Calculated properties

Task: estimate the transition-state theory on r2SCAN+rVV10 result for the reaction Hf(NMe2)4 → Hf(NMe2)3* + NMe2* (Hf(NMe2)4 = tetrakis(dimethylamido)hafnium) at a full inhibitor layer of trimethylamine (bound by NMe3 → C3H8N* + ½ H2; 3.4 per nm²) on clean W(110) (cell footprint 1.48 nm², gas pressure set to 10 Pa) (remark: not checked against measurements; no saddle was found; the inhibitors move aside, over an unknown barrier; the product can fall back, so it assumes a further step that takes 1 s; the products lie above the transition state; with estimated vibrations).
Answer: log10 of the net rate per site in s⁻¹, ignoring competing reactions (150 °C) -43.2, log10 of the net rate per site in s⁻¹, ignoring competing reactions (250 °C) -38.7 and log10 of the net rate per site in s⁻¹, ignoring competing reactions (350 °C) -35.7

Q: What does transition-state theory on r2SCAN+rVV10 give for the reaction SiH3Me → SiCH5* + H* (SiH3Me = methylsilane) on dried a-SiO2 substrate with strained Si exposed at the surface and free OH at 1.4 groups/nm² (cell footprint 1.45 nm², gas pressure set to 10 Pa) (remark: this method missed its lab check on sticking probabilities; one patch of a glass that a learned potential made; the product can fall back, so it assumes a further step that takes 1 s; the slab has a lower form; with estimated vibrations)?
A: The log10 of the net rate per site in s⁻¹, ignoring competing reactions (150 °C) is -0.3, the log10 of the net rate per site in s⁻¹, ignoring competing reactions (250 °C) is -0.2, the log10 of the net rate per site in s⁻¹, ignoring competing reactions (350 °C) is -1.3 and the log10 of the net rate per site in s⁻¹, ignoring competing reactions (450 °C) is -2.9.

Q: What does transition-state theory on r2SCAN+rVV10 give for the reaction C5HF6O2* + H* → Hhfac at a full inhibitor layer of hexafluoroacetylacetone (enol) (bound by Hhfac + NH2* → C5HO2F6* + NH3; 1.7 per nm²) on NH2/NH-terminated amorphous Si3N4 (4.3 NH2/nm², 4.3 NH/nm²) (slab cell with a surface area of 1.16 nm²) (remark: this method missed its lab check on layers' densities and losses; its edge-sharing tetrahedra may be unusually reactive; one patch of a glass that a learned potential made; the slab has a lower form)?
A: The log10 of the net rate per site in s⁻¹, ignoring competing reactions (150 °C) is -31.8, the log10 of the net rate per site in s⁻¹, ignoring competing reactions (250 °C) is -23.1, the log10 of the net rate per site in s⁻¹, ignoring competing reactions (350 °C) is -17.3 and the log10 of the net rate per site in s⁻¹, ignoring competing reactions (450 °C) is -13.1.

Q: What does transition-state theory on optB88-vdW//r2SCAN+rVV10 give for the reaction HfI4 → HfI3* + I* on TiN (100), bare (cell footprint 1.16 nm², gas pressure set to 10 Pa) (remark: r2SCAN+rVV10 missed its lab check on sticking probabilities; the product can fall back, so it assumes a further step that takes 1 s)?
A: The log10 of the net rate per site in s⁻¹, ignoring competing reactions (150 °C) is -11.3, the log10 of the net rate per site in s⁻¹, ignoring competing reactions (250 °C) is -9.0, the log10 of the net rate per site in s⁻¹, ignoring competing reactions (350 °C) is -7.5 and the log10 of the net rate per site in s⁻¹, ignoring competing reactions (450 °C) is -6.3.

Task: estimate the transition-state theory on optB88-vdW//r2SCAN+rVV10 result for the reaction [C2H3O2]* + Ru(tmm)(CO)3 → [C2H3O2]Ru(tmm)(CO)2* + CO (Ru(tmm)(CO)3 = tricarbonyl(trimethylenemethane)ruthenium) at a full inhibitor layer of acetic acid (bound by AcOH → C2H3O2* + ½ H2; 7.6 per nm²), less one molecule per cell, on clean Ru(0001) (cell footprint 1.57 nm², gas pressure set to 10 Pa) (remark: not checked against measurements; an unconfirmed saddle; with estimated vibrations).
Answer: log10 of the net rate per site in s⁻¹, ignoring competing reactions (150 °C) -21.7, log10 of the net rate per site in s⁻¹, ignoring competing reactions (250 °C) -17.8 and log10 of the net rate per site in s⁻¹, ignoring competing reactions (350 °C) -15.1

Q: What does transition-state theory on HSE06-D3(BJ)//r2SCAN+rVV10 give for the reaction O-H* + AsH3 → O-AsH2* + H2 on amorphous HfO2 surface with an OH density of 6.7 nm⁻² (cell footprint 1.19 nm², gas pressure set to 10 Pa) (remark: r2SCAN+rVV10 missed its lab check on sticking probabilities; a lower path may exist; one patch of a glass that a learned potential made; with estimated vibrations)?
A: The log10 of the net rate per site in s⁻¹, ignoring competing reactions (150 °C) is -19.8, the log10 of the net rate per site in s⁻¹, ignoring competing reactions (250 °C) is -15.8, the log10 of the net rate per site in s⁻¹, ignoring competing reactions (350 °C) is -13.1 and the log10 of the net rate per site in s⁻¹, ignoring competing reactions (450 °C) is -11.1.

Task: estimate the transition-state theory on ωB97M-V//r2SCAN+rVV10 result for the reaction C2H5S* → C2H4 + S* + H* at a full inhibitor layer of ethanethiol (bound by EtSH + OH* → C2H5S* + H2O; 4.5 per nm²) on amorphous Al2O3 surface with an OH density of 7.2 nm⁻² (slab cell with a surface area of 1.11 nm²) (remark: r2SCAN+rVV10 missed its lab check on layers' densities and losses; one patch of a glass that a learned potential made; the slab has a lower form; with estimated vibrations).
Answer: log10 of the net rate per site in s⁻¹, ignoring competing reactions (150 °C) -16.5, log10 of the net rate per site in s⁻¹, ignoring competing reactions (250 °C) -10.8, log10 of the net rate per site in s⁻¹, ignoring competing reactions (350 °C) -6.9 and log10 of the net rate per site in s⁻¹, ignoring competing reactions (450 °C) -4.0

Task: estimate the transition-state theory on optB88-vdW//r2SCAN+rVV10 result for the reaction MoOCl4 → MoOCl4* (between the inhibitors) at a full inhibitor layer of butanethiol (bound by BuSH → C4H9S* + ½ H2; 5.9 per nm²) on clean Mo(110) (cell footprint 1.54 nm², gas pressure set to 10 Pa) (remark: not checked against measurements; each molecule is taken to wait as the bound ion; from a constrained structure, not a true saddle; the adsorbed precursor is ionized, so this holds only at about one per cell; the inhibitors move aside, over an unknown barrier; the top may be a constrained point on the way into the layer; with estimated vibrations).
Answer: log10 of the net rate per site in s⁻¹, ignoring competing reactions (250 °C) -11.2, log10 of the net rate per site in s⁻¹, ignoring competing reactions (400 °C) -6.3 and log10 of the net rate per site in s⁻¹, ignoring competing reactions (550 °C) -5.2

Task: estimate the transition-state theory on rev-vdW-DF2//r2SCAN+rVV10 result for the reaction [CH3S]* + Hf(NMe2)4 → NMe2* + [CH3S]Hf(NMe2)3 (Hf(NMe2)4 = tetrakis(dimethylamido)hafnium) at a full inhibitor layer of methanethiol (bound by MeSH → CH3S* + ½ H2; 6.1 per nm²), less one molecule per cell, on bare Cu(111) (1.48 nm² cell, gas at 10 Pa) (remark: not checked against measurements; with estimated vibrations).
Answer: log10 of the net rate per site in s⁻¹, ignoring competing reactions (150 °C) -10.4, log10 of the net rate per site in s⁻¹, ignoring competing reactions (250 °C) -9.4 and log10 of the net rate per site in s⁻¹, ignoring competing reactions (350 °C) -8.7

Q: What does transition-state theory on rev-vdW-DF2//r2SCAN+rVV10 give for the reaction [C2H5O]* + Hf(NMe2)4 → NMe2* + [C2H5O]Hf(NMe2)3 (Hf(NMe2)4 = tetrakis(dimethylamido)hafnium) at a full inhibitor layer of ethanol (bound by EtOH + OH* → C2H5O* + H2O; 4.1 per nm²), less one molecule per cell, on amorphous TiO2 surface with an OH density of 4.1 nm⁻² (cell footprint 1.46 nm², gas pressure set to 10 Pa) (remark: not checked against measurements; a higher saddle may lie on the way; in the adsorbed product the ligand only bridges to the surface; no saddle was found; one patch of a glass that a learned potential made; the products lie above the transition state; with estimated vibrations)?
A: The log10 of the net rate per site in s⁻¹, ignoring competing reactions (150 °C) is 3.2, the log10 of the net rate per site in s⁻¹, ignoring competing reactions (250 °C) is 3.2 and the log10 of the net rate per site in s⁻¹, ignoring competing reactions (350 °C) is 2.9.